Within PBEsol ΔSCF on r²SCAN+rVV10 geometries, a surface Ni atom (bonded to H and 9 Ni; level with the adsorbate-free surface's top heavy atom; one of 4 alike) beside the adsorbed product of the step H2 → H* + H* (H2 dissociates at a bond to H) on bare (111)-oriented nickel surface (areal coverage of 1.20 per square nanometer) (remark: its calibration, in a metal, may not carry over; the product may have lower forms; about the mean of a spin-split line) is found to have a Ni 2p3/2 binding energy (referenced to the Fermi level, calibrated to one measured line) of 851.89 eV. Within r²SCAN ΔSCF on r²SCAN+rVV10 geometries, a surface Ni atom (bonded to 4 Si, and to Cl of the adsorbate; 0.2 Å above the adsorbate-free surface's top heavy atom) beside intact adsorbed GaCl3 on bare NiSi (010) substrate (Pnma axes, b < a, c) (areal coverage of 0.89 per square nanometer) (remark: its lab check passed, but had no case like this; the thin slab distorts; the surface is metastable, as it has a lower form; partly dissociated, with a bond stretched by over 18%; its calibration, in a metal, may not carry over; at best metastable, as a reacted form is lower) is found to have a Ni 2p3/2 binding energy (referenced to the Fermi level, calibrated to one measured line) of 852.92 eV.